{"compound": "Al4Ni2RhIr", "space_group": "P4/mmm", "method": "PET-OMat-S (machine-learned potential)", "Hill shear modulus [GPa]": 79.62, "aggregate Young's modulus Y (VRH) [GPa]": 208.3, "elastic stiffness coefficient c11 [GPa]": 266.5, "elastic stiffness coefficient c12 [GPa]": 123.7, "elastic stiffness coefficient c13 [GPa]": 158.7, "elastic stiffness coefficient c33 [GPa]": 216.1}
{"compound": "MnGe4Se5", "system": "(100) film, about 9 Å thick, with Sn for the outermost Ge", "method": "r²SCAN", "maximum local spin moment [μB]": 4.370}
{"compound": "GaZn3Au4Sr2", "space_group": "P-4m2", "system": "neutral missing Zn atom (V_Zn) (4-fold site), supercell size: 30 atoms, reference: pure elements", "method": "r²SCAN", "energy of formation [eV]": 0.75}
{"compound": "SnGe3C2", "space_group": "P3m1", "method": "r²SCAN", "lattice parameter along the a axis [Å]": 3.611, "cell parameter along the c axis [Å]": 9.025, "calculated density [g/cm³]": 5.877, "avg. NN distance r_NN [Å]": 2.051, "min. internuclear distance [Å]": 1.976}
{"compound": "CaV2O4", "space_group": "I41/amd", "method": "PBEsol+DMFT", "maximum PM-phase persistent d-shell moment [μB]": 1.952, "largest instantaneous d-shell magnetic moment [μB]": 2.146}
{"compound": "SnRbCl3", "space_group": "P21/m", "system": "(100) surface plane, t_film = 11.0 Å", "method": "PBEsol", "VBM depth below vacuum [eV]": 5.97}
{"compound": "HfPt2Cu", "space_group": "I4/mmm", "system": "(100) surface, 7.9 Å film", "method": "PBEsol", "WF [eV]": 4.69}
{"compound": "Hf4ZrCN4", "space_group": "I4mm", "system": "O substituting for N (site 1 of 4), 1 in 20", "method": "r²SCAN", "density of states within about 0.4 eV of the Fermi energy [states/eV per atom]": 0.260}
{"compound": "SrSnHf2O6", "space_group": "R3", "system": "neutral O vacancy (next to 2 Hf and 1 Sn), 30-atom cell, from the pure elements", "method": "SCAN+rVV10", "remark": "doubtful: it includes the strain energy of another functional's geometry", "energy of formation [eV]": 5.80}
{"compound": "CaZnO2", "space_group": "Pnma", "system": "Ag substituting for Ca, 1 in 8", "method": "PBEsol", "substitution energy [eV]": 6.84}
{"compound": "Cd2SeTe", "space_group": "P4/nmm", "system": "(100) surface plane, t_film = 4.2 Å", "method": "r²SCAN", "computed bandgap energy [eV]": 0.97}
{"compound": "Hf3ScTe8", "space_group": "C2/m", "system": "sheet, 1L", "method": "rVV10", "formation energy [eV atom⁻¹]": -0.69}
{"compound": "ZnCd2SSe2", "space_group": "Pm", "system": "Br-on-Se substitution (Br_Se) (site 3 of 4), 1 out of 8", "method": "r²SCAN", "lattice parameter along the a axis [Å]": 7.337, "b lattice parameter [Å]": 4.142, "cell parameter along the c axis [Å]": 10.26, "mean distance between the dopant and its 4 nearest neighbours [Å]": 2.824, "relative change in mean atomic volume [%]": 2.356}
{"compound": "Mg2Pt4AlSi3", "space_group": "P-4m2", "system": "neutral Pt-on-Mg antisite, 40-atom cell", "method": "r²SCAN", "mean outward NN displacement Δr around the defect [Å]": -0.023, "displacement d_max of the most displaced host atom [Å]": 0.212}
{"compound": "K5H3F2", "space_group": "C2/m", "method": "PBEsol", "computed bandgap energy [eV]": 3.78}
{"compound": "NbTaLa2O8", "space_group": "C2", "system": "As-on-O substitution (As_O) (site 1 of 4), 1 out of 16", "method": "PBEsol", "computed widest band gap in the vicinity of the Fermi level [eV]": 1.226, "computed energy gap between occupied and unoccupied states [eV]": 0.307}